Simulation summary

We ran CCSD(T)//ωB97X-D3(BJ) on the process SrBr(g) + e⁻ → Sr(g) + Br⁺(g) + 2e⁻ (remark: not checked against measurements) and found that its Eth (thermochemical, 0 K) is 15.22 eV.
When Cl⁺ fragment ion production via e⁻ + SnCl(OH)3 → Sn(OH)3 + Cl⁺ + 2e⁻ in the gas phase is calculated with CCSD(T)//ωB97X-D3(BJ) (remark: not checked against measurements), the Eth (thermochemical, 0 K) is 16.69 eV.
When the reaction SiH4(g) → SiH3* + H* (dissociative adsorption) at the two atoms of one dimer (bare Si and bare Si) on clean Si0.5Ge0.5(001)-(2×1) surface, pseudomorphically strained to Si (−2.0% strain) (2.36 nm² supercell) is calculated with HSE06-D3(BJ)//r2SCAN+rVV10 (remark: r2SCAN+rVV10 missed its lab check on barriers; one random arrangement of the alloy), the activation barrier relative to the adsorbed state is 0.50 eV, the ETS relative to separated reactants is -0.14 eV, the energy barrier of the reverse step is 2.09 eV and the overall activation energy, largest rise from any state to a later one is 0.50 eV.
We ran r2SCAN+rVV10 on polar orthorhombic Hf0.5Zr0.5O2 (space group Pca2₁) (biaxially strained (+3%) (001) film, one Hf16Zr16O64 special quasi-random supercell, monodomain state, direction 1 the long axis and direction 3 the polar axis, with P measured from fluorite) (remark: not checked against measurements) and found that its C11 is 166 GPa, its C22 is 353 GPa, its C33 is 338 GPa, its C23 is 99 GPa, its C13 is 42 GPa and its C12 is 30 GPa.